DFT results

Q: What does DFT (LDA) give for Al2CoCu (P4/mmm) (remark: without LO-TO splitting)?
A: The ω$_{max}$(Γ) is 383 cm⁻¹.

Q: What does PBE+D3(BJ) give for the magnesium tin oxide MgSnO$_2$ (Imma) (uniaxially strained by +0.5% along [010])?
A: The maximum distance from O to its first-shell neighbors is 2.225 Å and the mean strain normal to the load axis is -0.153 %.

Task: estimate the DFT-PBE result for RuO2 (P42/mnm).
Answer: DOS within ~0.2 eV of E$_F$ 0.580 states/eV per atom

Task: estimate the HSE06@PBE result for P$_2$Se$_3$ (P2$_1$/c).
Answer: calculated smallest direct gap 1.655 eV

Q: What does PET-OMat-S+D3(BJ) (machine-learned potential) give for the yttrium scandium gallium nitride YSc$_2$GaN$_4$ (I-4m2)?
A: The lowest Γ-point phonon frequency excluding acoustic modes (imaginary reported as negative) is -138.8 cm⁻¹.

Task: estimate the LDA (VWN) result for orthorhombic Ca$_2$Si (Pnma) (uniaxial strain ∥ [010]: -3%, transverse dimensions constant).
Answer: calculated smallest direct gap 0.243 eV
In the lab, unstrained Ca2Si (Pnma) shows a band gap of 0.9 eV (298 K, from conductivity slope or optical absorption edge, not stated which).

Q: What does DFT-r2SCAN give for K3Cu3As2 (R-3m) (-3% biaxial strain in the (0001) plane)?
A: The hole effective mass (harmonic mean over directions) is 0.660 m0, the energy relative to the unstrained structure is 7.417 meV atom⁻¹ and the mean in-plane stress (negative in compression) is -1.605 GPa.

Q: What does DFT (LDA) give for the yttrium indium copper oxide YIn$_2$Cu$_3$O$_6$ (C2/m) (remark: doubtful: it includes the strain energy of another functional's geometry)?
A: The ΔH$_f$ is -1.80 eV per atom.